crystal; symmetry; system; method; remark; result
corundum (alumina); -; Hf atom occupying an Al lattice site adjacent to a missing Al atom, charge state +1, total spin 3/2, approximate point group C1; DD-PBE0 on HSE06 geometries; the ground state is unsure; "total spin-up minus spin-down population of the Al atoms -0.05 electrons; total spin-up minus spin-down population of the Hf atoms 0.00 electrons; total spin-up minus spin-down population of the O atoms 3.05 electrons"
wurtzite AlN; P63mc; Ti on Al's site next to Zn on Al's site, charge +1, spin 1/2, about Cs symmetry; r²SCAN on HSE06 geometries; -; "total spin-up minus spin-down population of the Al atoms 0.00 electrons; total spin-up minus spin-down population of the N atoms 0.94 electrons; total spin-up minus spin-down population of the Ti atoms 0.00 electrons; total spin-up minus spin-down population of the Zn atoms 0.06 electrons"